Computed values

## Pd adatom on Pt(111)
r²SCAN+rVV10 results
remark: the program warned about an electronic state
closest Pt separation at the diffusion saddle point (lowest-barrier hop): 2.52 Å
vertical distance above the clean surface's outermost atom at the saddle of the minimum-barrier hop: 1.96 Å
Bader charge at the saddle point of the lowest-barrier hop: 0.16 e
abs(μ$_{spin}$) on the adatom (Hirshfeld, easiest-hop saddle): 0.00 μ_B

## single Co adatom on a coherently strained Pt bilayer on a substrate of Ir(111)
r²SCAN+rVV10 results
remark: the added element's arrangement is assumed
closest Pt separation at the diffusion saddle point (lowest-barrier hop): 2.38 Å
vertical distance above the clean surface's outermost atom at the saddle of the minimum-barrier hop: 1.89 Å
Bader charge at the saddle point of the lowest-barrier hop: 0.67 e
abs(μ$_{spin}$) on the adatom (Hirshfeld, easiest-hop saddle): 2.49 μ_B